DFT results

[rev-vdW-DF2] otherwise H-passivated (110) surface of Si, band of the symmetric Si-H stretch of SiH3 bonded to Si (one mode per cell) at the reacting site after the step SiH3Cl(g) → SiH3* + Cl* (at two bonded surface atoms (bare Si and bare Si)), simulation cell of 1.3 nm² (remark: not checked against measurements; the product may have lower forms): infrared band strength per cell for out-of-plane polarisation = 17 km/mol
[r²SCAN+rVV10] (101) surface of α-cristobalite SiO2 with 4.9 Q³ silanols/nm², band of the O-H stretch of weakly hydrogen-bonded OH bonded to Si (the lower in wavenumber of 2 such; one mode per cell) at the reacting site before the step O-MoCl4* + H2O → O-MoCl3(OH)* + HCl (earlier: MoCl5 binds at O-H and loses Cl as HCl), simulation cell of 1.6 nm² (remark: not checked against measurements): infrared band strength per cell for out-of-plane polarisation = 120 km/mol